When a 3-layer stack of BN in Ab Bc Ca stacking (sites lettered from the bottom, anions in capitals, in an applied vertical field D/ε0, positive upward, atoms held fixed) is calculated with HSE06 on r²SCAN+rVV10 geometries (remark: not checked against measurements), the calculated band gap under an applied electric field of 0 V/nm is 5.588 eV.